First-principles data

r2SCAN+rVV10 gives wurtzite AlN with Mg on 8.33% of the cation sites and Hf on 8.33% of the cation sites ((0001) film at 0% biaxial strain, one quasi-random Al40Mg4Hf4N48 cell) an average Bader charge of Mg of 1.70 e.